r2SCAN predicts that tetragonal Cd$_5$S$_4$Se (I-4) has a shear modulus of 17 GPa and a Young's modulus of 46 GPa.

r²SCAN+rVV10 predicts that Mg3ZnS4 (Pmn21) (temperature: 300) has a lattice thermal conductivity along c at 300 K by the Boltzmann equation in r2SCAN of 14.31 W/(m K).

r2SCAN gives chalcopyrite GeMgP$_2$ a lattice thermal conductivity along a at 300 K by the Boltzmann equation in r2SCAN of 22.58 W/(m K), a lattice thermal conductivity along b at 300 K by the Boltzmann equation in r2SCAN of 22.58 W/(m K), a lattice thermal conductivity along c at 300 K by the Boltzmann equation in r2SCAN of 25.82 W/(m K), a free path beyond which half of the heat is carried at 300 K by the Boltzmann equation in r2SCAN of 195.8 nm, a mean lattice thermal conductivity with one isotope of each element at 300 K by the Boltzmann equation in r2SCAN of 24.99 W/(m K) and a share of the heat-carrying phonons' scattering that is by four-phonon collisions at 300 K by the Boltzmann equation in r2SCAN of 6.3 %.

r2SCAN predicts that InGa3O6 (Cm) has a density of 5.97 g/cm³, an energy above competing phases of 96 meV/atom and a cohesive energy of 4.73 eV/atom.